DFT results

crystal; symmetry; theory; remark; result
V2Fe; Fddd; PET-OMat-S (machine-learned potential); -; volume 12.4 Å³ per atom
MgIrP; P-6m2; TM; -; formation energy -0.42 eV per atom
La5LiS8; I-4; vdW-DF-cx; doubtful: it includes the strain energy of another functional's geometry; formation energy -2.28 eV per atom
V2Nb2CN3; Pmm2; r2SCAN; -; density of states within about 0.2 eV of the Fermi level 0.489 states/eV per atom
ScAuSe2; P-3m1; MACE-MPA-0+D3(BJ) (machine-learned potential); -; lowest optical phonon at the zone centre (negative if imaginary) -51.98 cm⁻¹
Pd2GaAl2; C2/m; rev-vdW-DF2; -; density of states within about 0.4 eV of the Fermi level 0.243 states/eV per atom
CuInGa4Se8; P-42m; PBEsol; -; formation energy -0.52 eV per atom
VHf2NbC4; Cmmm; PBEsol; without LO-TO splitting; highest zone-center phonon 766 cm⁻¹